Formula, Case, Functional, Remark, Result
amorphous SiO2 with 2.1 OSiMe3 and 2.1 OH per nm², "etch step (*O)3Si(OSi(CH3)3) + HF(g) + H2O(g) → (*O)2SiF(OSi(CH3)3) + *OH + H2O(g) (HF breaking the Si-O back bond, with H2O as the proton's relay), at the Si that starts bonded to O at 1.59, O at 1.61, O at 1.65 and O at 1.65 Å, whose 1.61 Å bond breaks, 1.45 nm² cell", rev-vdW-DF2//r2SCAN+rVV10, r2SCAN+rVV10 missed its lab check on barriers; one patch of a glass that a learned potential made; one site of one small amorphous model; the saddle covers only part of the step, E_act (adsorbed reactants → TS) 0.91 eV; saddle-point energy relative to the separated-reactant asymptote -0.16 eV; reverse activation energy relative to the adsorbed products 0.43 eV
"fluorinated (001) surface of monoclinic HfO₂, 7.6 bridging F per nm², with 5.7 O per nm² subsequently replaced by 2 F each", "recoil ejection of F from the surface, outward normal impulse on the fluorine atom, bound to the surface via 3 hafnium neighbors and recessed 2.37 Å from the highest atom, recoil energy 16.62 eV, one trajectory in a 1.06 nm² cell at 0 K", r2SCAN molecular dynamics, -, force pulling the F atom back toward the surface at 44.93 fs 1.05 eV/Å; force pulling the F atom back toward the surface at 55.16 fs 0.67 eV/Å; force pulling the F atom back toward the surface at 67.64 fs 0.34 eV/Å